Simulation summary

With OFR2, we obtain for a neutral Zr vacancy (4-fold site) in Zr3SiO8 in I-42m (24-atom cell) a net spin moment of the cell of 4 μB and a largest spin moment on one atom of 0.642 μB.
Calculations on a Pb dopant on an Al site (6-fold site) in AlGaMgO4 in Cm, no. 8 (1 out of 8) with r²SCAN yield a net spin moment of the cell of 1 μB and a largest spin moment on one atom of 0.188 μB.
With GAM, we obtain for neutral antisite Cu on the P sublattice in ZnCuP2O7 in C2, no. 5 (periodic cell with 33 atoms) a net spin moment of the cell of 3 μB and a largest spin moment on one atom of 0.731 μB.
Calculations on a Cd dopant on a Li site in MnLi2Br4 in Cmmm, no. 65 (1 out of 8) with r2SCAN+rVV10 (remark: doubtful) yield a net spin moment of the cell of 19 μB.
With r²SCAN, we obtain for S substituting for Se (next to 3 Cr and 1 Mn) in Mn2Cr3AlSe8 in R-3m (1 in 16) a net spin moment of the cell of 38 μB and a largest spin moment on one atom of 4.373 μB.
Calculations on a neutral Cr vacancy defect in PtCr2WN in P4/mmm, no. 123 (periodic cell with 40 atoms) with GGA-PBEsol (remark: doubtful) yield a net spin moment of the cell of 1.401 μB.
With r2SCAN+rVV10, we obtain for a Sn dopant on a P site (site 2 of 2) in CoBaP2O7 in P-1, no. 2 (1 out of 8) a net spin moment of the cell of 13 μB and a largest spin moment on one atom of 2.864 μB.
With r2SCAN+rVV10, we obtain for a Mg dopant on a Ge site (site 1 of 2) in GeS2 in Fdd2, no. 43 (1 out of 12) a net spin moment of the cell of 2 μB and a largest spin moment on one atom of 0.326 μB.
With mBEEF, we obtain for a Co dopant on an Ag site in delafossite AlAgO2 in R-3m, no. 166 (1 out of 7) a net spin moment of the cell of 2 μB and a largest spin moment on one atom of 1.991 μB.
Calculations on a Co dopant on a Ni site in alpha-NiK3O2 (1 out of 4) with r2SCAN+rVV10 yield a net spin moment of the cell of 5 μB and a largest spin moment on one atom of 1.738 μB.
Calculations on a neutral Br interstitial in CdYCsBr6 in P312, no. 149 (periodic cell with 27 atoms) with r²SCAN yield a net spin moment of the cell of 1 μB and a largest spin moment on one atom of 0.430 μB.
Calculations on a neutral Zn vacancy defect in In2ZnSe4 in P-42m, no. 111 (periodic cell with 28 atoms) with WC yield a net spin moment of the cell of 2 μB and a largest spin moment on one atom of 0.202 μB.